Calculations on ScSb2O4Cl in P4/mmm with DFT (PBEsol) yield a Debye temperature from elastic constants of 415.7 K. Calculations on Zr3ScAu4 in I4mm with MACE-MPA-0 (machine-learned potential) yield a formation energy per atom of -0.53 eV atom⁻¹. Calculations on ordered Hf0.5Ti0.5SnC2 in P3m1 with HSE06 hybrid DFT yield a V/N of 15.2 Å3/atom. With DFT (PBEsol), we obtain for CuZn2Ge in P63/mmc a density of states N(E) averaged over approximately EF ± 0.2 eV of 0.331 states/eV per atom, a c11 of 98.27 GPa, a c12 of 124.5 GPa, a c13 of 70.28 GPa, a c33 of 122.8 GPa and a c44 of 2.82 GPa. Calculations on Cs2VI3F in Immm (uniaxially strained by +3% along [010], zero transverse strain) with PET-OMat-S (machine-learned potential) yield an energy relative to the unstrained structure of 3.545 meV/atom and a uniaxial stress σ (positive in tension) of 0.928 GPa. With r2SCAN meta-GGA, we obtain for Zr2Ti3VO2 in Imm2 (-1.2% uniaxial strain along [010]) a density of states N(E) averaged over approximately EF ± 0.2 eV of 0.594 states/eV per atom, an energy relative to the unstrained structure of 1.690 meV/atom and a uniaxial stress σ (positive in tension) of -2.992 GPa. With HISS, we obtain for ordered MgS0.8Te0.2 in I-4m2 (-1% equibiaxial strain in (001)) a theoretical Eg of 2.80 eV. Calculations on KNbSe3 in R-3 with MACE-MPA-0 (machine-learned potential) (remark: doubtful) yield a formation energy per atom of -0.91 eV atom⁻¹. With DFT-LDA, we obtain for Sc4NbTe4 in C2/m a theoretical Eg of 0.00 eV. With DFT (PBEsol), we obtain for NaBiSeTe in R3m (remark: doubtful: two programs disagree under PBEsol) a harmonic mean of the directional hole effective masses of 0.549 mₑ. With DFT-LDA, we obtain for CaGa4P4S in R3m a harmonic mean of the directional hole effective masses of 0.267 mₑ. Calculations on FeCo2Al4 in I4/mmm with DFT (PBEsol) yield a density of states N(E) averaged over approximately EF ± 0.2 eV of 0.444 states/eV per atom, a spin polarization near EF of 6.32 %, a GH of 103.3 GPa, a Young's modulus (Voigt–Reuss–Hill average) of 255.4 GPa, a c11 of 291.4 GPa and a c12 of 98.81 GPa. With WC, we obtain for TaGa2Al in I4/mmm a formation energy per atom of -0.22 eV atom⁻¹. Calculations on Sn2S3Te in P3m1 with rVV10 yield a V/N of 26.0 Å3/atom. Calculations on Rb3AuI2 in Immm with HSE03 (remark: without LO-TO splitting) yield a highest optical phonon frequency at Γ of 76 cm⁻¹. Calculations on CoPtAl2 in Pmc21 with HSE06 hybrid DFT yield a theoretical Eg of 0.00 eV.